Calculated properties

Si4O5N2 glass, reaction Si-N + HCl → Si-Cl + H-N of one molecule with one Si-N bond, pre-reaction complex at one 1.62 Å bond chosen for a low-energy transition state, attacked Si bonded to 4 N, leaving N bonded to 2 Si, Si–N–Si angle 142°
functional: r2SCAN+rVV10
remark: a learned potential made the glass
distance between the attacked Si and the leaving N: 1.62 Å
Si–Cl distance (attacked atom to the molecule's Cl): 4.16 Å
Cl(molecule)–H(transferred) distance: 1.30 Å
r(leaving N···transferred H): 4.82 Å

Si2N2O glass, reaction Si-N + HCl → Si-Cl + H-N of one molecule with one Si-N bond, product, from one representative scissile bond (1.7 Å) with the attacked Si centre bound to 4 N and the leaving-group N bound to 3 Si at 111° and 116° to the scissile bond
functional: r2SCAN+rVV10
remark: a learned potential made the glass; the molecule splits at another bond first; the attacked bond doesn't fully break
distance between the attacked Si and the leaving N: 1.87 Å
Si–Cl distance (attacked atom to the molecule's Cl): 2.13 Å
Cl(molecule)–H(transferred) distance: 3.62 Å
r(leaving N···transferred H): 1.03 Å